Simulation summary

β-Al₁.₂₅In₀.₂₅Ga₀.₅O₃–β-AlIn₀.₂₅Ga₀.₇₅O₃ heterointerface (substrate: β-Al₁.₂₅In₀.₂₅Ga₀.₅O₃(001)) by a dielectric-dependent hybrid + spin-orbit coupling (remark: this method failed a lab check: barrier for holes) => hole barrier from the first layer into the second -0.0585 eV
hexagonal WSe₂ (0001) with a cubic LaMg₂ (111) overlayer by r2SCAN+rVV10 with HSE06 band edges (remark: this method failed a lab check: a barrier's change between two metals on one substrate) => electron barrier 0.435 eV, hole barrier 0.980 eV
In₀.₁₈₇₅Ga₀.₈₁₂₅As–In₀.₆₈₇₅Ga₀.₃₁₂₅As₀.₅P₀.₅ heterointerface (substrate: GaAs(001)) by HSE06 + spin-orbit coupling => electron barrier from the first layer into the second -0.0832 eV, hole barrier from the first layer into the second 0.111 eV, theoretical first layer's gap 1.03 eV, theoretical second layer's gap 1.06 eV
orthorhombic Cu₃Sn (100) on tetragonal MgF₂ (101) by r2SCAN+rVV10 (remark: this method failed a lab check: work of separation) => work of separation 0.440 J/m²
fcc Ag (111) on rhombohedral KBrO₃ (112̄0) by r2SCAN+rVV10 (remark: this method failed a lab check: work of separation) => work of separation 0.388 J/m²
R-3m NaTmS2(0001) on Pnma BaSi2O5(100) by r2SCAN+rVV10 with HSE06 band edges (remark: 4f levels left out) => valence offset (film less substrate) 2.29 eV, conduction offset (film less substrate) -1.22 eV
In₀.₀₆₂₅Ga₀.₉₃₇₅As–Al₀.₀₆₂₅Ga₀.₉₃₇₅As heterointerface (substrate: GaAs(001)) by HSE06 + spin-orbit coupling => electron barrier from the first layer into the second 0.113 eV, hole barrier from the first layer into the second 0.0687 eV, theoretical first layer's gap 1.19 eV, theoretical second layer's gap 1.37 eV
BiSiTe₃ (No. 148), ISPIN = 1 by r2SCAN+D4 => density 6.06 g/cm³